First-principles data

formula; symmetry; system; method; volume [Å^3/atom]
TiNi5; Cmmm; -; r2SCAN+rVV10; 11.0
TiNbMoCu; F-43m; +1% biaxial strain in the (001) plane; PET-MAD-S 1.6 (machine-learned potential); 15.4
ordered Hg0.25Zn0.75S; P-43m; -; Stillinger-Weber (force field); 21.2
RbLiHgF6; P312; -; HSE03; 17.7